[HSE06 hybrid DFT] MgCdZn3Te5 [Cm], (010) surface, 8.8 Å film: computed direct gap E_g,dir = 2.675 eV
[HSEsol] Ba₂TeSeS₂ [Pm, No. 6]: computed band gap E_g = 1.17 eV
[HLE16] Rb2Tl4TaNbSe8 [P-42m]: computed band gap E_g = 2.19 eV
[DFT (PBEsol)] MgInVCl₆ [P312, No. 149], (112̄0) surface plane, film 9.5 angstroms in thickness: specific surface energy = 0.22 J/m2